DFT results

## dried amorphous SiO2, with strained, exposed Si and 1.4 free OH per nm², band of the O-H stretch of OH bonded to Si (one mode per cell) at the reacting site before the step O-H* + SiMe3(NMe2) → O-SiMe3* + HNMe2, 1.5 nm² cell
rev-vdW-DF2 results
remark: not checked against measurements; one small patch, and a learned potential made the glass
IR intensity per cell with the field normal to the surface: 5.3 km/mol

## bare Ru(0001), butyltrihydroxysilane adsorbed, 1.01 nm² cell
optB88-vdW//r2SCAN+rVV10 results
remark: not checked against measurements
molecular adsorption energy, E(surface + molecule) − E(surface) − E(molecule): -1.43 eV

## amorphous Al2O3 with 7.2 OH per nm², MoO2Cl2 adsorbed on a full inhibitor layer of benzenethiol (bound by PhSH + OH* → C6H5S* + H2O; 2.7 per nm²), 1.11 nm² cell, gas at 10 Pa
transition-state theory on optB88-vdW//r2SCAN+rVV10 results
remark: not checked against measurements; one patch of a glass that a learned potential made; the slab has a lower form; with estimated vibrations
log10(equilibrium coverage) of the molecularly adsorbed species at 400 °C, as a fraction of sites and with reactions neglected: -4.9

## amorphous indium gallium oxide with an atomic In:Ga ratio of 1:5, O vacancy (charge +1; the missing O was bonded to 1 In and 2 Ga; nearest metals Ga at 2.1 Å, In at 2.1 Å, Ga at 2.6 Å, Ga at 2.9 Å and Ga at 3.4 Å)
HSE06 results
remark: not checked against measurements; a learned potential made the glass; it may ionize in a larger cell
relative energy E_rel (zero at the mean of the two neighboring charge states, positive for a never-stable form): 0.64 eV

## InGaZnO4 in the amorphous phase, In atom (bonded to 5 O; 3.52 Å from the defect) at an O vacancy holding one H (charge +1; as H on metal; the missing O was bonded to 2 In and 1 Ga; nearest metals Ga at 1.9 Å, In at 2.1 Å, In at 2.7 Å, In at 3.5 Å and In at 3.6 Å)
r2SCAN results
remark: such values missed their lab check, which had only other elements; a learned potential made the glass
quadrupole coupling constant C_Q of ¹¹⁵In: 139 MHz
ηQ: 0.12

## clean Si(100)-p(2×2) surface with asymmetric dimers, N atom (in C9H17HfN2; bonded to 2 C and Hf) of the adsorbed product of the step HfCp(NMe2)3 → Hf(C5H5)(NMe2)2* + NMe2*, coverage 0.85 per nm²
r2SCAN+rVV10 results
remark: the product may have lower forms
bond length d(N-C): 1.45 Å
bond length d(N-Hf): 2.02 Å
perpendicular height above the outermost heavy atom of the adsorbate-free substrate: 2.9 Å

## bare Pt(111), one impact of a neutral 14.3 eV Xe atom, incident at 45° from the normal, on a line that passes 1.30 Å from Pt at the top and 0.93 Å from Pt at the top, slab at 0 K, at the moment of the greatest force on the projectile
r2SCAN results
remark: not checked against measurements; one trajectory, not a mean
potential energy relative to the slab at rest and the projectile at infinity: 5.50 eV

## clean amorphous HfO2 surface, reaction Hf* + Htfac(g) → Hf(tfac)* + H* (on O) (tfac = trifluoroacetylacetonate) at a top Hf atom (originally bonded to 5 O), 1.19 nm² cell
rev-vdW-DF2//r2SCAN+rVV10 results
remark: not checked against measurements; one patch of a glass that a learned potential made
reaction energy of ligand uptake: -2.83 eV

## Cu/graphene (single adatom)
r2SCAN+rVV10 results
remark: this method missed its lab check on metal adatoms
adatom adsorption energy, E_ads = E(slab+atom) − E(slab) − E(atom): -0.622 eV

## gaseous tetrakis(tert-butoxo)tin (Sn(OtBu)4), C atom (bonded to 3 H and C; one of 12 alike), isolated molecule
PBEsol ΔSCF on r2SCAN+rVV10 geometries results
C 1s core-electron binding energy (CEBE) relative to vacuum after calibration to a single measured line: 290.09 eV
C 1s core-level shift with respect to C bound to 4 H atoms in gaseous CH4: -0.75 eV

## bare (110) face of tungsten, SiH2I2 adsorbed on a full inhibitor layer of aniline (bound by aniline → C6H6N* + ½ H2; 2.0 per nm²), 1.48 nm² cell
transition-state theory on optB88-vdW//r2SCAN+rVV10 results
remark: not checked against measurements; with estimated vibrations
activation energy for molecular desorption from the Arrhenius equation at 400 °C: 2.72 eV
lg(k_des/s⁻¹), molecular desorption, T = 250 °C: -8.9
lg(k_des/s⁻¹), molecular desorption, T = 400 °C: -3.1
lg(k_des/s⁻¹), molecular desorption, T = 550 °C: 0.6

## ZnO (P63mc) with Mo on 2.08% of the Zn sites (8.8×10²⁰ cm⁻³), periodic array of neutral dopants, at the undoped r2SCAN lattice, no spin-orbit coupling
LAK on r2SCAN geometries results
remark: the same calculation in HSE06 missed its lab check; the Fermi level is uncertain
Fermi level position above the VBM: 2.852 eV
upward shift of the absorption onset energy: 1.565 eV

## gas-phase dissociative electron attachment e⁻ + tBuCl → CH3CCl(CH2)CH3⁻ (as loosely held pieces) + H, parent molecule: tert-butyl chloride
r2SCAN-D4//ωB97X-D3(BJ) results
remark: not checked against measurements
thermochemical threshold at 0 K: 1.19 eV

## Au_Ti substitutional defect in amorphous TiN, mean over sites
r2SCAN results
remark: not checked against measurements; a learned potential made the glass; other atoms move most in some hops; some hops don't start from their lowest state; sites were chosen for an easy hop of the host's atom
Em (hop into adjacent Ti vacancy): 0.19 eV

## B substituting for one Co atom at a depth of 4.1 Å in Al/Co-terminated CoAl(110)
rev-vdW-DF2 results
remark: this method missed its lab check on pure metals; run without spin, though it may be magnetic
ΔE for host + BH3(g) → host with B replacing one Co + 3/2 H2(g) + Co(s, ferromagnetic): 1.83 eV

## the reaction 2 MoO2Cl2(g) + SiH(CH3)3(g) → Mo(s) + MoOCl2(g) + SiCl2(g) + 3 CO(g) + 5 H2(g)
rev-vdW-DF2 results
remark: this method missed its lab check, putting depositions too far uphill
electronic energy of reaction: 9.46 eV
reaction free energy ΔG(T = 200 °C, pi = 1 bar for each gas): 3.91 eV
reaction free energy ΔG(T = 300 °C, pi = 1 bar for each gas): 2.97 eV
reaction free energy ΔG(T = 400 °C, pi = 1 bar for each gas): 2.02 eV